Calculated properties

Crystal & Symmetry & System & Theory & Remark & Result \\
\hline
MgCdZnSe3 & P3m1 & V_Zn (q = 0) defect, periodic cell with 54 atoms & r2SCAN+D3(BJ)-ATM & doubtful: the moment doesn't fit the electron count, so bands are partly filled on this k-mesh & total magnetization of the cell 1.209 Bohr magnetons; maximum spin magnetic moment on a single atom 0.184 Bohr magnetons \\
Mg2SiO4 & Fd-3m & Co_Mg defect, sublattice concentration 1/16 & DFT (PBEsol) & - & total magnetization of the cell 3 Bohr magnetons; maximum spin magnetic moment on a single atom 2.499 Bohr magnetons \\
Li2YBiTe4 & P2/m & Ti substituting for Bi, 1 in 4 & r2SCAN+D3(BJ) & - & total magnetization of the cell 1 Bohr magnetons; maximum spin magnetic moment on a single atom 0.990 Bohr magnetons \\
Zn3S2Se & I-4m2 & In substituting for Zn (next to 4 S), 1 in 15 & r2SCAN+D3(BJ)-ATM & - & total magnetization of the cell 0.926 Bohr magnetons; maximum spin magnetic moment on a single atom 0.232 Bohr magnetons \\
majindeite (Mg2Mo3O8) & - & Mn_Mg defect (4-fold site), sublattice concentration 1/4 & r2SCAN meta-GGA & - & total magnetization of the cell 5 Bohr magnetons \\
Cs3MnI5 & I4/mcm & Cs_i (q = 0) defect, periodic cell with 36 atoms & DFT (PBEsol) & - & total magnetization of the cell 19 Bohr magnetons; maximum spin magnetic moment on a single atom 4.198 Bohr magnetons \\
Zr2TiSe6 & P-3m1 & Zr-site vanadium, sublattice concentration 1/8 & B3LYP & - & total magnetization of the cell 1 Bohr magnetons; maximum spin magnetic moment on a single atom 1.602 Bohr magnetons \\
NiO & R-3m & Nb substituting for Ni, 1 in 26 & AM05 & doubtful: the moment doesn't fit the electron count, so bands are partly filled on this k-mesh & total magnetization of the cell 1.691 Bohr magnetons; maximum spin magnetic moment on a single atom 1.211 Bohr magnetons \\
ordered Ga0.25Al0.75As & I-42m & Cd_Al defect (site 1 of 2), sublattice concentration 1/12 & DFT (PBEsol) & doubtful & total magnetization of the cell 0.159 Bohr magnetons; maximum spin magnetic moment on a single atom 0.012 Bohr magnetons \\
NaBiHf2O6 & C2/m & Cl substituting for O (2-fold site), 1 in 18 & DFT (PBEsol) & - & total magnetization of the cell 1 Bohr magnetons; maximum spin magnetic moment on a single atom 0.164 Bohr magnetons \\
AgC2O2 & P21/c & P_C defect (site 2 of 2), P doping level: 6.25% & mBEEF & - & total magnetization of the cell 1 Bohr magnetons; maximum spin magnetic moment on a single atom 0.206 Bohr magnetons \\
hexagonal YGaO3 & P63cm & Te_Ga defect, sublattice concentration 1/6 & r2SCAN meta-GGA & doubtful: the cell isn't fully relaxed & total magnetization of the cell 1 Bohr magnetons; maximum spin magnetic moment on a single atom 0.187 Bohr magnetons \\
ZnTe & P6422 & Sn_Te defect, sublattice concentration 1/12 & DFT-LDA & - & total magnetization of the cell 0.006 Bohr magnetons; maximum spin magnetic moment on a single atom 0.001 Bohr magnetons \\
Cd2HgSSe2 & P3m1 & Sb_Se defect (next to 1 Cd and 3 Hg), sublattice concentration 1/8 & optB88-vdW & doubtful: the moment doesn't fit the electron count, so bands are partly filled on this k-mesh & total magnetization of the cell 0.667 Bohr magnetons; maximum spin magnetic moment on a single atom 0.113 Bohr magnetons \\
LiFeSn2O6 & C2/c & Cd_Fe defect, sublattice concentration 1/4 & r2SCAN meta-GGA & not the ground state & total magnetization of the cell 14 Bohr magnetons; maximum spin magnetic moment on a single atom 3.946 Bohr magnetons \\
HfNb3O6 & R-3 & As_O defect (3-fold site), sublattice concentration 1/24 & r2SCAN meta-GGA & - & total magnetization of the cell 1 Bohr magnetons; maximum spin magnetic moment on a single atom 0.212 Bohr magnetons \\
Hg2NiTeO6 & R-3 & neutral Te-on-Hg antisite, 40-atom cell & BEEF-vdW & not the ground state & total magnetization of the cell 7.999 Bohr magnetons; maximum spin magnetic moment on a single atom 1.581 Bohr magnetons \\
Sc2C3N6 & R-3c & Pb_Sc defect, sublattice concentration 1/8 & r2SCAN meta-GGA & - & total magnetization of the cell 1 Bohr magnetons; maximum spin magnetic moment on a single atom 0.154 Bohr magnetons \\
CuRhF6 & R-3 & Al_Rh defect, sublattice concentration 1/4 & TASK & - & total magnetization of the cell 8 Bohr magnetons; maximum spin magnetic moment on a single atom 0.980 Bohr magnetons \\
Zn3Mo2O9 & P21/m & As_O defect (site 7 of 7), sublattice concentration 1/18 & DFT (PBEsol) & - & total magnetization of the cell 1 Bohr magnetons; maximum spin magnetic moment on a single atom 0.317 Bohr magnetons \\
Fr5AuBr4 & Fmmm & S substituting for Br (site 2 of 2), 1 in 12 & r2SCAN+D4 & - & total magnetization of the cell 1 Bohr magnetons; maximum spin magnetic moment on a single atom 0.897 Bohr magnetons \\
Cd6S4SeTe & P1 & Mn substituting for Cd (next to 2 S, 1 Se and 1 Te), 1 in 12 & r2SCAN meta-GGA & - & total magnetization of the cell 5 Bohr magnetons; maximum spin magnetic moment on a single atom 4.386 Bohr magnetons \\
GaSe & P-6m2 & Ti substituting for Ga (site 1 of 2), 1 in 16 & r2SCAN meta-GGA & - & total magnetization of the cell 1 Bohr magnetons; maximum spin magnetic moment on a single atom 0.788 Bohr magnetons \\
Ba2SrTeO6 & R-3 & Ag_Sr defect, sublattice concentration 1/4 & MS1 & - & total magnetization of the cell 1 Bohr magnetons; maximum spin magnetic moment on a single atom 0.383 Bohr magnetons \\
ordered InP0.8As0.2 & I-4 & V_In (q = 0) defect (next to 1 As and 3 P), periodic cell with 30 atoms & B3LYP & doubtful: the k-mesh, or the interpolation on it, may be too coarse & total magnetization of the cell 3 Bohr magnetons; maximum spin magnetic moment on a single atom 0.283 Bohr magnetons \\
scrutinyite-type SnO2 & - & Li_Sn defect, sublattice concentration 1/16 & HLE16 & - & total magnetization of the cell 3 Bohr magnetons; maximum spin magnetic moment on a single atom 0.801 Bohr magnetons \\
BaIrSbO6 & P312 & V_O (q = 0) defect, periodic cell with 27 atoms & mBEEF & - & total magnetization of the cell 4 Bohr magnetons; maximum spin magnetic moment on a single atom 1.050 Bohr magnetons \\
corundum-type In2S3 & - & Nb_In defect, sublattice concentration 1/12 & r2SCAN meta-GGA & doubtful: the moment doesn't fit the electron count, so bands are partly filled on this k-mesh & total magnetization of the cell 1.881 Bohr magnetons; maximum spin magnetic moment on a single atom 1.162 Bohr magnetons \\
infinite-layer SrCuO2 & P4/mmm & Mo_Sr defect, sublattice concentration 1/8 & r2SCAN meta-GGA & doubtful & total magnetization of the cell 2.026 Bohr magnetons \\
Zr2Ti2CrN5 & R3m & V_Zr (q = 0) defect (site 2 of 2), periodic cell with 40 atoms & r2SCAN+rVV10 & doubtful & total magnetization of the cell 10.17 Bohr magnetons \\
WMo2Se2Te4 & P3m1 & P substituting for Te (site 2 of 4), 1 in 28 & r2SCAN+rVV10 & - & total magnetization of the cell 1 Bohr magnetons; maximum spin magnetic moment on a single atom 0.233 Bohr magnetons \\
Cu2ZnI4 & P-42m & Ga substituting for Zn, 1 in 4 & r2SCAN+D3(BJ) & - & total magnetization of the cell 1 Bohr magnetons; maximum spin magnetic moment on a single atom 0.252 Bohr magnetons \\